Computed values

Mg4ScNb3N8 [R-3m, no. 166] by r²SCAN → absorption of a small sphere in water (400 to 700 nm) 4.3 μm²/μm³, absorption of a small sphere in water (700 to 1350 nm) 18 μm²/μm³
Ti3Ta3Ir2 [R32, no. 155] by r²SCAN → absorption of a small sphere in water (400 to 700 nm) 11 μm²/μm³, absorption of a small sphere in water (700 to 1350 nm) 3.4 μm²/μm³
Zr2BBi [P6_3/mmc, no. 194] by r²SCAN → absorption of a small sphere in water (400 to 700 nm) 17 μm²/μm³, absorption of a small sphere in water (700 to 1350 nm) 5.0 μm²/μm³
LaMg2Si2 [I4/mmm, no. 139] by r²SCAN → absorption of a small sphere in water (400 to 700 nm) 15 μm²/μm³, absorption of a small sphere in water (700 to 1350 nm) 5.9 μm²/μm³
Sr2PdAg3In4 [P-4m2, no. 115] by r²SCAN → absorption of a small sphere in water (400 to 700 nm) 34 μm²/μm³, absorption of a small sphere in water (700 to 1350 nm) 3.6 μm²/μm³
Pu5Pt3 [P6_3/mcm, no. 193] by r²SCAN → absorption of a small sphere in water (400 to 700 nm) 15 μm²/μm³, absorption of a small sphere in water (700 to 1350 nm) 4.2 μm²/μm³
AuCu3-type YbIn3 by r²SCAN → absorption of a small sphere in water (400 to 700 nm) 9.9 μm²/μm³, absorption of a small sphere in water (700 to 1350 nm) 2.1 μm²/μm³
CaLaIn2 [Fm-3m, no. 225] by r²SCAN → absorption of a small sphere in water (400 to 700 nm) 19 μm²/μm³, absorption of a small sphere in water (700 to 1350 nm) 5.8 μm²/μm³